Computed values

LaCmCl6 [P-6] by HSE06 → average electron effective mass 0.93 m0
TaNb3Ru12 [Im-3m] by optB88-vdW (remark: doubtful: it includes the strain energy of another functional's geometry) → E_form -0.1 eV/atom